First-principles data

1. reaction Sn(SiH3)4(g) → Sn(SiH3)3(g) + SiH3(g): B2GP-PLYP-D3(BJ)//ωB97X-D3(BJ) (remark: not checked against measurements) bond dissociation energy D_0 2.75 eV
2. amorphous In-Ga-Zn oxide (In:Ga:Zn = 5:1:6), Zn atom (bonded to 4 O; 3.74 Å from the defect) at an O vacancy (charge 0; the missing O was bonded to 1 In, 1 Ga and 1 Zn; nearest metals Ga at 1.5 Å, Zn at 1.7 Å, In at 2.4 Å, Zn at 3.2 Å and In at 3.7 Å): LAK on r²SCAN geometries (remark: such values missed their lab check; a learned potential made the glass) electric quadrupole interaction constant C_Q(⁶⁷Zn) 17.1 MHz